Calculated properties

indium(II) selenide, 2D slab
functional: DFT-PBE
electron affinity (EA): 4.58 eV

monoclinic ordered PdGe0.5Si0.5 (P2_1), under biaxial strain of +1.2% in the (001) plane
functional: DFT (LDA)
DOS near EF (about ±0.2 eV): 0.309 states/eV per atom

tetragonal CdMg2O4Zn (P4/mmm), under 12 GPa
functional: PET-MAD-S 1.6 (machine-learned potential)
remark: without LO-TO splitting
highest optical phonon frequency at Γ: 644 1/cm

monoclinic Ge2N8Si2SnZr (Pm), under biaxial strain of +1.5% in the (010) plane
functional: DFT-PBE
maximum distance from Sn to its first-shell neighbors: 2.068 Å
lattice strain Δd/d0 of the (010) planes: -0.660 %